SnRbSe2S [P-1, triclinic] | DFT (LDA) | calculated maximum gap around the Fermi energy: 1.004 eV | calculated highest occupied to lowest unoccupied eigenvalue gap: 1.004 eV
CdSb2 [P-3m1, trigonal], (0001) face, 5.5 Å thin film | DFT-PBEsol | work function φ: 4.2 eV